{"formula": "orthorhombic Sc2RuPdGa4", "sg": "Amm2, orthorhombic", "xc": "r2SCAN meta-GGA", "spectral extent of optical hyperbolicity [eV]": 0.00, "interband ε2 averaged over 800–2500 nm": 35}
{"formula": "trigonal Ba2PtSn6", "sg": "P-3m1, trigonal", "xc": "r2SCAN meta-GGA", "spectral extent of optical hyperbolicity [eV]": 0.00, "interband ε2 averaged over 800–2500 nm": 37}
{"formula": "monoclinic In5Ga2Sn2", "sg": "C2/m, monoclinic", "xc": "r2SCAN meta-GGA", "spectral extent of optical hyperbolicity [eV]": 0.00, "interband ε2 averaged over 800–2500 nm": 93}
{"formula": "orthorhombic Ca2Ni2Zn", "sg": "Immm, orthorhombic", "xc": "r2SCAN meta-GGA", "spectral extent of optical hyperbolicity [eV]": 0.00, "interband ε2 averaged over 800–2500 nm": 26}
{"formula": "tetragonal SrIr2GaGe", "sg": "P4/nmm, tetragonal", "xc": "r2SCAN meta-GGA", "spectral extent of optical hyperbolicity [eV]": 0.00, "interband ε2 averaged over 800–2500 nm": 34}
{"formula": "tetragonal Zr3Pd2", "sg": "P4/mbm, tetragonal", "xc": "r2SCAN meta-GGA", "spectral extent of optical hyperbolicity [eV]": 0.00, "interband ε2 averaged over 800–2500 nm": 54}
{"formula": "tetragonal DyCu2Ge2", "sg": "I4/mmm, tetragonal", "xc": "r2SCAN meta-GGA", "spectral extent of optical hyperbolicity [eV]": 0.00, "interband ε2 averaged over 800–2500 nm": 26}
{"formula": "tetragonal Ba2AgIn", "sg": "P4/mmm, tetragonal", "xc": "r2SCAN meta-GGA", "spectral extent of optical hyperbolicity [eV]": 0.00, "interband ε2 averaged over 800–2500 nm": 26}
{"formula": "Co5Ni", "sg": "Cmmm", "xc": "r2SCAN meta-GGA", "spectral extent of optical hyperbolicity [eV]": 0.00, "interband ε2 averaged over 800–2500 nm": 35}
{"formula": "monoclinic Pd6ZnAs2", "sg": "C2/m, monoclinic", "xc": "r2SCAN meta-GGA", "spectral extent of optical hyperbolicity [eV]": 0.00, "interband ε2 averaged over 800–2500 nm": 48}
{"formula": "orthorhombic Sc6Rh2Ag", "sg": "Immm, orthorhombic", "xc": "r2SCAN meta-GGA", "spectral extent of optical hyperbolicity [eV]": 0.00, "interband ε2 averaged over 800–2500 nm": 41}
{"formula": "La3Ag2In9", "sg": "Immm", "xc": "r2SCAN meta-GGA", "spectral extent of optical hyperbolicity [eV]": 0.00, "interband ε2 averaged over 800–2500 nm": 39}
{"formula": "AgSb2", "sg": "P-3m1", "xc": "r²SCAN+rVV10", "spectral extent of optical hyperbolicity [eV]": 0.00, "interband ε2 averaged over 800–2500 nm": 33}
{"formula": "Ta4SeS", "sg": "P4mm", "xc": "r²SCAN+rVV10", "spectral extent of optical hyperbolicity [eV]": 0.00, "interband ε2 averaged over 800–2500 nm": 45}
{"formula": "orthorhombic TlAg6O8(NO3)", "sg": "Fmm2, orthorhombic", "xc": "r2SCAN meta-GGA", "spectral extent of optical hyperbolicity [eV]": 0.00, "interband ε2 averaged over 800–2500 nm": 5.3}
{"formula": "orthorhombic TeSe", "sg": "Cmcm, orthorhombic", "xc": "r²SCAN+rVV10", "spectral extent of optical hyperbolicity [eV]": 0.21, "interband ε2 averaged over 800–2500 nm": 70}